Computed values

| formula | space group | case | theory | average nearest-neighbor distance ⟨d_NN⟩ [angstrom] | film thickness t from the outermost nuclear positions [angstrom] | shortest interatomic contact [angstrom] |
|---|---|---|---|---|---|---|
| tetragonal U2Co2Al(100) surface | P4/mbm | 7.0 Å thick film | PBEsol | 2.535 | 5.688 | 2.470 |
| monoclinic CaWO4(010) surface | P2/c | 5.8 Å thick film | HSE06 | 1.865 | 4.625 | 1.747 |